When thermal ALD of Ti5Si3 on Si/Ti-terminated Ti5Si3(0001) from TiCpCl3, then SiH4 (doses: 10 Pa for 2 s then 100 Pa for 10 s, with 5 s purges) is calculated with a mean-field microkinetic model on rev-vdW-DF2 (worse than guessing on published processes) (remark: this model missed its lab check; the model has no sink for the precursor's carbon, so any that stays limits growth; no growth of Ti5Si3, with solid SiC favoured; that may be false, as this functional puts deposition too far uphill), the net areal density of Si atoms added per cycle at 300 °C is 0.00 atoms/nm², the net areal density of Ti atoms added per cycle at 300 °C is 0.00 atoms/nm², the net areal density of Si atoms added per cycle at 400 °C is 0.00 atoms/nm² and the net areal density of Ti atoms added per cycle at 400 °C is 0.00 atoms/nm².

When the Si vacancy on the Si/W-terminated (110) surface of C11b WSi₂ (unreconstructed) is calculated with GGA-PBEsol (remark: not checked against measurements; this ideal face wouldn't be stable in equilibrium; may not be converged with the cell's size), the effective formation energy at 300 °C relative to the stoichiometric bulk crystal is 1.48 eV.

When the gas-phase dissociative ionization e⁻ + As(NEt2)2(OH) → As(NEt2)(OH)⁺ + NEt2 + 2 e⁻ is calculated with ωB97M-V//ωB97X-D3(BJ) (remark: not checked against measurements), the thermochemical threshold at 0 K is 8.62 eV.

When the gas-phase protolysis Pt(MeCp)(CH3)2(OH) + H2O → Pt(MeCp)(CH3)(OH)2 + CH4 is calculated with ωB97M-V//ωB97X-D3(BJ) (remark: this method missed its lab check on transition metals' reaction enthalpies), the reaction enthalpy ΔHr (298 K) is 29.2 kJ mol⁻¹, the reaction Gibbs free energy (T = 100 °C, p = 1 bar) is 36.5 kJ mol⁻¹, the reaction Gibbs free energy (T = 200 °C, p = 1 bar) is 38.5 kJ mol⁻¹, the reaction Gibbs free energy (T = 300 °C, p = 1 bar) is 40.5 kJ mol⁻¹ and the reaction Gibbs free energy (T = 400 °C, p = 1 bar) is 42.6 kJ mol⁻¹.

We ran r2SCAN+rVV10 on rev-vdW-DF2 geometries on an ordered monolayer of the alcohol C18H38O (R-OH → RO* + H*, R = octadecyl, H* on a surface anion) on clean rutile SnO₂(110) (molecular coverage 3.11 nm⁻², 2 per periodic cell) (remark: this kind of calculation missed its lab check; sensitive to the slab's thickness; such changes were mostly too negative) and found that its work function shift ΔΦ on coating (vacuum-level step, excluding band bending) is -1.23 eV.

When Sn(NMe2)4 adsorbed on hydroxylated wurtzite ZnO(0001), with 5.6 bridging OH per nm² (0.92 intact molecules per nm²) is calculated with r2SCAN+rVV10 (remark: the slab has an unscreened polarization field; a bond of the surface opens), the slab deformation energy is 1.71 eV, the adsorbate strain energy (distortion/interaction analysis) is 1.40 eV, the interaction energy between the deformed adsorbate and the deformed surface is -5.97 eV and the nonlocal vdW term of the adsorption energy is -1.01 eV.

When (V_N + H) near the interface of polar-oriented GaN with overlying Si₃N₄ (distance from interface 1 3.9 Å, within GaN, (0001) Ga-face in contact with Si₃N₄) is calculated with r²SCAN (remark: one site in one model; a metastable level in HSE06; the same calculation in HSE06 missed its lab check), the +1/0 trap level above the GaN valence band edge is 1.24 eV.

When an O atom (bonded to 1 Ga and 2 Zn; 3.83 Å from the defect) at an O vacancy with one H 3.4 Å away (charge +1; as H on metal; the missing O was bonded to 2 Ga and 1 Zn; the metals nearest to the vacant site are Ga at 1.7 Å, Ga at 2.0 Å, Zn at 2.1 Å, Ga at 3.3 Å and Zn at 3.4 Å) in amorphous Ga-Zn oxide (Ga:Zn = 2:1) is calculated with r²SCAN (remark: such values missed their lab check; a learned potential made the glass), the nuclear quadrupole coupling constant C_Q of ¹⁷O is 5.59 MHz and the quadrupolar asymmetry parameter ηQ is 0.18.

When the gas-phase ion-pair formation e⁻ + MgCp(CF3) → MgCp⁺ + CF3⁻ + e⁻ is calculated with PBE0-D3(BJ)//ωB97X-D3(BJ) (remark: not checked against measurements), the thermochemical threshold at 0 K is 7.87 eV.

We ran HSE on F on O's site next to interstitial F in InGaZnO4 (P2/m) (with its cations ordered, on the O site with 2 Ga + 2 Zn neighbours at a mean 1.99 Å, net spin 2 μB at charge +2 and 1 μB at charge +1, in a metastable form at charge +1) (remark: such values missed their lab check) and found that its 1D effective phonon energy ħΩ, charge +2, +2/+1 CCD is 27 meV, its structural relaxation energy of the q = +1 state from the atomic positions of the q = +2 state is 1.22 eV, its electron–phonon coupling strength (Huang–Rhys factor) in charge state +1, from the geometry of charge state +2 is 38, its 1D effective phonon energy ħΩ, charge +1, +2/+1 CCD is 28 meV and its emission bandwidth at 0 K for electron capture by a center of charge +2 is 0.49 eV.

When NH₃* → NH₂* + H* on Rh(111) already carrying 3.0 × 10¹⁴ PF₃/cm² (slab area 1.01 × 10⁻¹⁴ cm² per cell) is calculated with harmonic transition-state theory on optB88-vdW//rev-vdW-DF2 (remark: the same calculation in rev-vdW-DF2 missed its lab check on clean surfaces' barriers), the 200 °C forward rate constant, log10(k/s⁻¹) is -1.5, the 300 °C forward rate constant, log10(k/s⁻¹) is 0.9, the 400 °C forward rate constant, log10(k/s⁻¹) is 2.6 and the base-10 logarithm of the per-site reverse rate constant in s⁻¹ at 300 °C and unit coverages is 3.0.

We ran r²SCAN on an In atom (bonded to 6 O; to 5 O without the defect; 3.46 Å from the defect) at an O vacancy (charge 0; the missing O was bonded to 1 In and 2 Ga; nearest metals In at 1.3 Å, Ga at 1.6 Å, In at 3.5 Å, Ga at 3.5 Å and Ga at 3.5 Å) in In-Ga-O in the amorphous phase (In:Ga at. ratio 1:1) (remark: such values missed their lab check, which had only other elements; a learned potential made the glass; includes a lasting rearrangement of the glass) and found that its quadrupole coupling constant C_Q of ¹¹⁵In is 257 MHz and its quadrupolar asymmetry parameter ηQ is 0.76.

We ran r2SCAN on r2SCAN+rVV10 geometries on a Cl atom (bonded to W) of intact adsorbed WCl6 on bare NiAl(110) (coverage 1.08 per nm²) (remark: partly dissociated, with a bond stretched by over 18%; may be in another magnetic state; at best metastable, as a reacted form is lower; a charge-transfer final state, so the main line may lie higher) and found that its net Bader charge of the core-ionized chlorine atom, core-hole charge included is 0.02 e and its core-hole-induced increase in the adsorbate's Bader electron count (overestimates CT) is 0.93.

When an O atom (bonded to 3 In; to 3 In and 1 Ga without the defect; 1.57 Å from the defect) at interstitial H (charge +1; as a hydroxyl; nearest metals In at 2.3 Å, In at 2.5 Å, In at 2.8 Å, In at 2.8 Å and In at 2.8 Å) in In-Ga-O in the amorphous phase (In:Ga at. ratio 2:1) is calculated with LAK on r2SCAN geometries (remark: such values missed their lab check; a learned potential made the glass), the nuclear quadrupole coupling constant C_Q of ¹⁷O is 3.42 MHz.

We ran GGA-PBEsol on Sr-substituted Pbca Hf₀.₅Zr₀.₅O₂ (antipolar orthorhombic), Sr/(all cations) = 6.25%, compensating O vacancy site fraction = 3.12% (film constrained in plane to the (111) net of the polar phase, biaxially strained by -2%, own lowest-energy orientation, alloy modeled by one Hf₁₅Zr₁₅Sr₂O₆₂ SQS) (remark: not checked against measurements) and found that its ΔE vs. polar Pca21 film is -26.2 meV per formula unit.

When the band of the bend of OH bonded to Hf and Zr (mixed with the Zr-O stretch of OH bonded to Hf and Zr; symmetric Hf-O stretch of OH bonded to two Hf; the lower in wavenumber of 2 such; one mode per cell) at the reacting site after the step O-H* + ZrCl4 → O-ZrCl3* + HCl on hydroxylated monoclinic HfO2(-111), with 2.3 terminal OH and 2.3 bridging OH per nm² (1.3 nm² cell) is calculated with r2SCAN+rVV10 (remark: the product may have lower forms; less sure, as it couples to atoms that were held), the relative contribution of the named vibration to the band is 34 %.